| compound | system | functional | remark | energy relative to bulk wurtzite (P63mc) and isolated H$_{2}$O at 0 K [meV per cation] |
|---|---|---|---|---|
| wurtzite ZnO (11$\bar{2}$0) slab model (space group P63mc, 10 cation layers, no substrate) | H$_{2}$O adsorbed on both faces, 1 per 29 Å² on each | one-shot HSE06 on r2SCAN+rVV10 orbitals and geometries | not checked against measurements | 77.3 |